DFT results

1. the reaction HCOOH* → HCOO* + H* on Mo(321): rev-vdW-DF2 length of the breaking O-H bond in the transition state 1.28 Å, rigid-slab imaginary frequency at the first-order saddle point, given as a positive number 1369 1/cm, Bader charge on the adsorbate in the transition state (net) -1.26 e, ZPE correction to E_a,fwd -0.21 eV
2. free pair of neutral titanium and xenon atoms, lowest electronic state found, classical scattering, repulsive part of the potential, Ti projectile on a stationary Xe target, lab-frame energy: scalar-relativistic r2SCAN (remark: not checked against measurements) elastic stopping cross section at 136 eV 266 eV Å², elastic stopping cross section at 409 eV 476 eV Å², elastic stopping cross section at 1365 eV 799 eV Å², elastic stopping cross section at 4094 eV 1220 eV Å²
3. gas-phase dissociative electron attachment e⁻ + BMe2(OtBu) → BMe(OtBu)⁻ + CH3: ωB97M-V//ωB97X-D3(BJ) (remark: not checked against measurements) 0 K thermochemical limit for the reaction 4.17 eV
4. Ta2I10 sublimation to TaI5 vapor (per 1/2 mol of Ta2I10), molecular solid, space group P-1, 1 formula unit in the primitive cell, assumed isostructural with the niobium analog: r2SCAN+rVV10//rev-vdW-DF2 (remark: the same calculation in rev-vdW-DF2 missed its lab check on differences between like compounds) static sublimation energy without vibrational contributions 125.0 kJ mol⁻¹, solid-to-gas enthalpy change at 298 K 120.1 kJ mol⁻¹